DFT results

Q: What does r²SCAN-D4//ωB97X-D3(BJ) give for gaseous SiMeBr3 (name: tribromo(methyl)silane) (remark: not checked against measurements)?
A: The IP_vert is 9.93 eV, the adiabatic ionisation energy is 9.83 eV, the adiabatic EA is 0.93 eV and the vertical detachment energy of the anion is 2.60 eV.

Task: estimate the ωB97M-V//ωB97X-D3(BJ) result for gaseous Se(NHMe)2 (name: bis(methylamido)selenium) (remark: not checked against measurements).
Answer: IP_vert 8.52 eV and adiabatic ionisation energy 7.62 eV

Q: What does CCSD(T)//ωB97X-D3(BJ) give for gaseous Ir(EtCp) (name: (ethylcyclopentadienyl)iridium) (remark: not checked against measurements)?
A: The IP_vert is 6.36 eV, the adiabatic ionisation energy is 6.25 eV, the E(neutral) − E(anion) with both at the neutral equilibrium geometry is 1.10 eV, the adiabatic EA is 1.22 eV and the vertical detachment energy of the anion is 1.36 eV.

Task: estimate the PBE0-D3(BJ)//ωB97X-D3(BJ) result for gaseous MoCp(NH2)2 (name: diamido(cyclopentadienyl)molybdenum) (remark: not checked against measurements; a ground state's spin is unsure).
Answer: IP_vert 6.22 eV, adiabatic ionisation energy 5.88 eV, E(neutral) − E(anion) with both at the neutral equilibrium geometry 0.13 eV, adiabatic EA 0.31 eV and vertical detachment energy of the anion 0.34 eV

Task: estimate the ωB97M-V//ωB97X-D3(BJ) result for gaseous RhCl2(OH) (name: dichloro(hydroxo)rhodium) (remark: not checked against measurements; a ground state's spin is unsure).
Answer: IP_vert 10.02 eV, adiabatic ionisation energy 9.94 eV, E(neutral) − E(anion) with both at the neutral equilibrium geometry 2.56 eV and adiabatic EA 3.71 eV

Q: What does CCSD(T)//ωB97X-D3(BJ) give for gaseous InI3 (name: indium triiodide) (remark: not checked against measurements)?
A: The IP_vert is 9.61 eV, the adiabatic ionisation energy is 9.26 eV and the adiabatic EA is 2.41 eV.

Task: estimate the r²SCAN-D4//ωB97X-D3(BJ) result for gaseous Ni(C2Me2)(CO)3 (name: (2-butyne)tricarbonylnickel) (remark: not checked against measurements; the double hybrid and the other functionals disagree).
Answer: IP_vert 7.67 eV and adiabatic ionisation energy 7.50 eV

Q: What does r²SCAN-D4//ωB97X-D3(BJ) give for gaseous Ta(NEt)Br3 (name: tribromo(ethylimido)tantalum) (remark: not checked against measurements)?
A: The IP_vert is 9.11 eV, the adiabatic ionisation energy is 8.72 eV, the E(neutral) − E(anion) with both at the neutral equilibrium geometry is 0.90 eV, the adiabatic EA is 1.24 eV and the vertical detachment energy of the anion is 1.68 eV.

Q: What does B2GP-PLYP-D3(BJ)//ωB97X-D3(BJ) give for gaseous PH(OH) (name: hydrido(hydroxo)phosphorus) (remark: not checked against measurements)?
A: The IP_vert is 8.45 eV, the adiabatic ionisation energy is 8.31 eV, the E(neutral) − E(anion) with both at the neutral equilibrium geometry is 0.29 eV, the adiabatic EA is 0.62 eV and the vertical detachment energy of the anion is 0.91 eV.

Task: estimate the r²SCAN-D4//ωB97X-D3(BJ) result for gaseous ScBr3 (name: scandium tribromide) (remark: not checked against measurements).
Answer: IP_vert 10.06 eV, adiabatic ionisation energy 9.91 eV, E(neutral) − E(anion) with both at the neutral equilibrium geometry 1.77 eV, adiabatic EA 1.99 eV and vertical detachment energy of the anion 2.21 eV

Q: What does B2GP-PLYP-D3(BJ)//ωB97X-D3(BJ) give for gaseous Ir(SiH3)(CO)4 (name: tetracarbonyl(silyl)iridium) (remark: not checked against measurements)?
A: The IP_vert is 9.24 eV, the adiabatic ionisation energy is 7.98 eV, the adiabatic EA is 0.87 eV and the vertical detachment energy of the anion is 1.94 eV.

Task: estimate the r²SCAN-D4//ωB97X-D3(BJ) result for gaseous CdMe2 (name: dimethylcadmium) (remark: this method's mean absolute error is over its lab check's limit).
Answer: IP_vert 8.74 eV

Q: What does ωB97M-V//ωB97X-D3(BJ) give for gaseous SeBr3 (name: selenium tribromide) (remark: not checked against measurements)?
A: The IP_vert is 8.97 eV, the adiabatic ionisation energy is 7.84 eV, the E(neutral) − E(anion) with both at the neutral equilibrium geometry is 3.08 eV, the adiabatic EA is 3.94 eV and the vertical detachment energy of the anion is 4.37 eV.

Task: estimate the B2GP-PLYP-D3(BJ)//ωB97X-D3(BJ) result for gaseous WOBr3 (name: tribromooxotungsten) (remark: not checked against measurements).
Answer: IP_vert 7.80 eV, adiabatic ionisation energy 7.54 eV, E(neutral) − E(anion) with both at the neutral equilibrium geometry 2.00 eV, adiabatic EA 2.36 eV and vertical detachment energy of the anion 2.58 eV

Task: estimate the r²SCAN-D4//ωB97X-D3(BJ) result for gaseous SiCl(OMe)2 (name: chlorodimethoxosilicon) (remark: not checked against measurements).
Answer: IP_vert 8.15 eV, adiabatic ionisation energy 6.81 eV, E(neutral) − E(anion) with both at the neutral equilibrium geometry 0.79 eV, adiabatic EA 1.82 eV and vertical detachment energy of the anion 2.73 eV

Q: What does PBE0-D3(BJ)//ωB97X-D3(BJ) give for gaseous Zr(OMe)4(OH2) (name: aquatetramethoxozirconium) (remark: not checked against measurements)?
A: The IP_vert is 8.95 eV and the adiabatic ionisation energy is 8.14 eV.

Task: estimate the ωB97M-V//ωB97X-D3(BJ) result for gaseous Ta(NMe2)4 (name: tetrakis(dimethylamido)tantalum) (remark: not checked against measurements).
Answer: IP_vert 5.15 eV and adiabatic ionisation energy 4.42 eV

Q: What does CCSD(T)//ωB97X-D3(BJ) give for gaseous Mo(MeCp) (name: (methylcyclopentadienyl)molybdenum)?
A: The IP_vert is 6.04 eV and the adiabatic ionisation energy is 5.58 eV.

Q: What does PBE0-D3(BJ)//ωB97X-D3(BJ) give for gaseous W(CO)2(NH3) (name: amminedicarbonyltungsten) (remark: not checked against measurements)?
A: The IP_vert is 6.66 eV, the adiabatic ionisation energy is 6.43 eV, the E(neutral) − E(anion) with both at the neutral equilibrium geometry is 0.86 eV, the adiabatic EA is 0.85 eV and the vertical detachment energy of the anion is 1.16 eV.

Task: estimate the CCSD(T)//ωB97X-D3(BJ) result for gaseous AcOEt (name: ethyl acetate).
Answer: IP_vert 10.44 eV and adiabatic ionisation energy 10.05 eV

Task: estimate the ωB97M-V//ωB97X-D3(BJ) result for gaseous Ti(OtBu) (name: (tert-butoxo)titanium) (remark: not checked against measurements; a ground state's spin is unsure).
Answer: IP_vert 6.00 eV, adiabatic ionisation energy to the rearranged cation 6.06 eV, E(neutral) − E(anion) with both at the neutral equilibrium geometry 0.49 eV and adiabatic EA 0.73 eV

Q: What does r²SCAN-D4//ωB97X-D3(BJ) give for gaseous GaH(NH2)2 (name: diamidohydridogallium) (remark: this method's mean absolute error is over its lab check's limit)?
A: The IP_vert is 8.63 eV.

Task: estimate the ωB97M-V//ωB97X-D3(BJ) result for gaseous SnMeF3 (name: trifluoro(methyl)tin) (remark: not checked against measurements).
Answer: IP_vert 12.62 eV, adiabatic ionisation energy 11.53 eV, E(neutral) − E(anion) with both at the neutral equilibrium geometry 0.16 eV, adiabatic EA 1.34 eV and vertical detachment energy of the anion 3.08 eV

Task: estimate the r²SCAN-D4//ωB97X-D3(BJ) result for gaseous Sn(OH)2 (name: dihydroxotin) (remark: not checked against measurements).
Answer: IP_vert 9.64 eV, adiabatic ionisation energy 9.27 eV, E(neutral) − E(anion) with both at the neutral equilibrium geometry 0.38 eV, adiabatic EA 0.60 eV and vertical detachment energy of the anion 0.91 eV